We ran DFT (PBE) on Ga substituting for Si in GeSiC (space group C2/m) (12.5% Ga) and found that its electronic DOS in a window of about ±0.4 eV centered on the Fermi energy is 0.096 states/eV per atom.
When a 2D sheet of tetragonal tin(II) oxide (2 monolayers) is calculated with DFT (LDA), the energy of cleavage is 0.49 J m⁻².
When a (11-20)-oriented trigonal MgCuZnO3 surface (space group P3m1) (film 4.8 angstroms in thickness) is calculated with DFT (PBEsol), the magnetic moment is 0.17 μB/atom.
When a (11-20)-oriented rhombohedral CoPd surface (space group R-3m) (film 5.4 angstroms in thickness) is calculated with MEAM (force field), the surface energy is 2.03 J m⁻².
We ran DFT (r2SCAN) on antimony substituting for selenium (site 3 of 3) in trigonal Cd4Se3Te (space group P3m1) (8.33% Sb doping) and found that its a-axis lattice constant is 4.416 Å, its unit-cell edge length c is 14.59 Å, its mean dopant–neighbour distance over the 4 closest atoms is 2.767 Å and its change in average atomic volume is 1.127 %.
We ran PET-MAD-S 1.6 (machine-learned potential) on a neutral vacancy on the silicon sublattice in trigonal TiGeCSi (space group P3m1) (36-atom cell, chemical potentials of the pure elements) and found that its energy of formation is 1.98 eV.
When bromine substituting for selenium in tetragonal Cd2SSe (space group P-4m2) (sublattice concentration 1/8) is calculated with DFT (PBE), the a-axis lattice constant is 4.300 Å, the unit-cell edge length c is 6.106 Å, the mean dopant–neighbour distance over the 4 closest atoms is 2.927 Å and the change in average atomic volume is 2.034 %.
We ran DFT (PBEsol) on orthorhombic PtCuO2 (space group Pmna) and found that its theoretical band gap is 0.00 eV.
When orthorhombic W3MoSi8 (space group Immm) is calculated with PET-MAD-S 1.6 (machine-learned potential), the isotropic shear modulus μ (Hill approximation) is 175.2 GPa, the isotropic Young's modulus in the Voigt–Reuss–Hill (VRH) scheme is 406.9 GPa, the ν_VRH is 0.162, the longitudinal acoustic velocity (polycrystalline average) is 6.918 km/s, the transverse sound velocity v_t of the polycrystalline aggregate is 4.395 km/s and the Debye temperature Θ_D from the average sound velocity is 607.1 K.
We ran DFT (PBEsol) on tetragonal MoCo2 (space group I41/amd) (biaxially strained by -1.2% in the (001) plane) and found that its a-axis lattice constant is 4.572 Å and its unit-cell edge length c is 6.586 Å.
When the (110) surface of SiCO4 (space group C2221) (13.5 Å film) is calculated with hybrid DFT (HSE06), the ionisation energy is 10.03 eV.
We ran HSE06@PBE on a (11-20)-oriented CuPt-ordered Ga2PAs surface (space group R3m) (film 4.0 angstroms in thickness) and found that its EA is 3.39 eV.
When a (001)-oriented monoclinic zinc tungsten oxide surface (film 9.9 angstroms in thickness) is calculated with optB88-vdW, the theoretical band gap is 2.91 eV.
When indium substituting for magnesium in rhombohedral MgAl2S2Se2 (space group R-3m) (biaxially strained by -2.4% in the ordered crystal's own (0001) plane, 1 out of 4) is calculated with PBE+D3(BJ), the a-axis lattice constant is 3.694 Å, the unit-cell edge length c is 38.09 Å, the mean dopant–neighbour distance over the 6 closest atoms is 2.635 Å and the change in average atomic volume is 0.756 %.
When a neutral vacancy on the lanthanum sublattice in tetragonal LaMnSi (space group P4/nmm) (calculated in a cell of 24 atoms) is calculated with DFT (PBEsol), the electronic DOS in a window of about ±0.4 eV centered on the Fermi energy is 0.909 states/eV per atom, the near-E_F spin polarization is -36.70 %, the total magnetic moment per cell is 15.15 μ_B and the highest spin magnetic moment among all atomic sites is 1.940 μ_B.
When a (100)-oriented orthorhombic Ge2Si surface (space group Pmn21) (H-terminated 8.0 Å slab) is calculated with TPSS, the EA is 3.32 eV.